First-principles data

Calculations on a zinc–sulfur defect pair (Zn<sub>Al</sub>–S<sub>N</sub>) in w-aluminum nitride (charge +1, spin 1/2, about Cs symmetry, nucleus: N with 3 Al at 1.85 to 1.89 Å and 1 Zn at 1.91 Å, 3.36 Å from the atom with the most spin, mean of 2 alike) with PBEsol on HSE06 geometries yield a ¹⁴N isotropic hyperfine coupling constant of 0.83 MHz, a ¹⁴N anisotropic hyperfine constant b (A∥ = a + 2b) of 3.15 MHz, a ¹⁴N NQCC of 1.07 MHz and a net spin within the atom's Voronoi cell of 0.061 electrons.